crystal  case  theory  remark  result
amorphous Ga-Zn mixed oxide with a molar Ga-to-Zn ratio of 1:5  hydroxyl's O at interstitial H (charge +1)  DFT-r2SCAN  such values missed their lab check; a learned potential made the glass; some sites include a lasting rearrangement of the glass  mean magnitude of the ¹⁷O quadrupolar coupling constant C_Q over 28 sites 5.43 MHz; minimum magnitude of the ¹⁷O quadrupolar coupling constant C_Q over 28 sites 3.81 MHz; greatest magnitude of C_Q = e²qQ/h for ¹⁷O among 28 sites 6.82 MHz; 1σ spread in the magnitude of C_Q(¹⁷O) across 28 sites 1.01 MHz; mean magnitude of the ¹⁷O quadrupolar coupling constant C_Q over the 5 sites coordinated by 1 Ga and 2 Zn 5.36 MHz; size of the quadrupole coupling C_Q of ¹⁷O, mean over the 19 sites where it's bonded to 3 Zn 5.35 MHz
a-InGaZnO (In:Ga:Zn = 1:3:2)  O atom (of those within 4 Å) whose 1s level changes most at an O vacancy holding one H (charge -1; with two electrons trapped on metals)  HSE06 on r2SCAN geometries  such values missed their lab check; a learned potential made the glass; some sites may ionize in a larger cell; some sites aren't minima in HSE06; some sites include a lasting rearrangement of the glass; most sites are probably less stable than at charge +1  mean magnitude of the ¹⁷O quadrupolar coupling constant C_Q over the 3 sites coordinated by 1 In and 2 Ga 4.96 MHz; average of abs(C_Q) for oxygen-17 over the 3 sites where it is bound to 1 In, 1 Ga and 1 Zn 4.65 MHz
amorphous Ga-Zn oxide (Ga:Zn = 1:1)  O atom (of those within 4 Å) whose 1s level changes most at an O vacancy holding one H (charge -1; with two electrons trapped on metals)  DFT-r2SCAN  such values missed their lab check; a learned potential made the glass; some sites may ionize in a larger cell; some sites aren't minima in HSE06; some sites include a lasting rearrangement of the glass  size of the quadrupole coupling C_Q of ¹⁷O, mean over the 3 sites where it's bonded to 3 Ga 4.98 MHz; mean magnitude of the ¹⁷O quadrupolar coupling constant C_Q over the 7 sites coordinated by 1 Ga and 2 Zn 4.69 MHz
amorphous In-Ga-Zn oxide (In:Ga:Zn = 2:3:1)  hydroxyl's O at an O vacancy holding two H (charge +2)  DFT-r2SCAN  such values missed their lab check; a learned potential made the glass; some sites include a lasting rearrangement of the glass  mean magnitude of the ¹⁷O quadrupolar coupling constant C_Q over 8 sites 5.97 MHz; minimum magnitude of the ¹⁷O quadrupolar coupling constant C_Q over 8 sites 4.87 MHz; greatest magnitude of C_Q = e²qQ/h for ¹⁷O among 8 sites 7.32 MHz; 1σ spread in the magnitude of C_Q(¹⁷O) across 8 sites 0.77 MHz
amorphous In-Ga oxide (In:Ga = 1:2)  hydroxyl's O at interstitial H (charge -1; with two electrons trapped on metals)  DFT-r2SCAN  such values missed their lab check; a learned potential made the glass; some sites may ionize in a larger cell; some sites aren't minima in HSE06; most sites include a lasting rearrangement of the glass; most sites are probably less stable than at charge +1  mean magnitude of the ¹⁷O quadrupolar coupling constant C_Q over 33 sites 5.74 MHz; minimum magnitude of the ¹⁷O quadrupolar coupling constant C_Q over 33 sites 2.45 MHz; greatest magnitude of C_Q = e²qQ/h for ¹⁷O among 33 sites 7.20 MHz; 1σ spread in the magnitude of C_Q(¹⁷O) across 33 sites 1.16 MHz; size of the quadrupole coupling C_Q of ¹⁷O, mean over the 6 sites where it's bonded to 2 Ga 6.53 MHz; size of the quadrupole coupling C_Q of ¹⁷O, mean over the 4 sites where it's bonded to 2 In 6.26 MHz